DFT results

| Formula | Space group | Functional | Shear elastic modulus [GPa] | Elastic modulus [GPa] |
|---|---|---|---|---|
| scandium digermanide | Cmcm | PBEsol | 64 | 155 |
| Zr₅Ga₂C₃ | R3̄m | PBEsol | 102 | 250 |